With r2SCAN meta-GGA, we obtain for Ir2TiAl (I4/mmm) a 298 K rms displacement ⟨u_c²⟩^(1/2) of iridium atoms of 0.083 Å, an rms displacement of Ir perpendicular to c at 298 K of 0.057 Å, a 298 K rms displacement ⟨u_c²⟩^(1/2) of titanium atoms of 0.069 Å, an rms displacement of Ti perpendicular to c at 298 K of 0.066 Å, a 298 K rms displacement ⟨u_c²⟩^(1/2) of aluminum atoms of 0.081 Å and an rms displacement of Al perpendicular to c at 298 K of 0.069 Å.
With r2SCAN meta-GGA, we obtain for Sr$_{2}$ZnN$_{2}$ (I4/mmm) a centroid of the Sr-projected phonon DOS of 133 cm⁻¹, a centroid of the Zn-projected phonon DOS of 185 cm⁻¹ and a centroid of the N-projected phonon DOS of 392 cm⁻¹.
With r2SCAN meta-GGA, we obtain for BaYCuS$_{3}$ (Cmcm) an optical dielectric constant of 6.03, a vibrational part of the static dielectric constant of 8.09, a refractive index of 2.46, a birefringence of 0.159, a below-bandgap Fresnel reflectance of 0.178 and an optical polarizability of 20.8 Å³ per formula unit.
With r2SCAN meta-GGA, we obtain for Rb2O2H2SeCl4 (Cmc21) (remark: signs depend on the cell's orientation) a r51 Pockels coefficient of 5.39 pm/V, a r42 Pockels coefficient of 3.91 pm/V, a r33 Pockels coefficient of -1.10 pm/V, a r23 Pockels coefficient of -0.29 pm/V and a r13 Pockels coefficient of 0.09 pm/V.